Simulation summary

one Si atom on free-standing graphene with a single C vacancy whose 3 rim atoms are replaced by N, where the atom lands
functional: r2SCAN+rVV10
absolute height relative to the sheet midplane: 1.15 Å
q_Bader(Si): 1.67 e
magnetic moment on Si within the projector augmented-wave sphere: 0.00 Bohr magnetons
minimum Si(guest)–N(sheet) distance: 1.83 Å
maximum displacement magnitude u_max among sheet atoms: 0.47 Å
M_tot (spin): 0.00 Bohr magnetons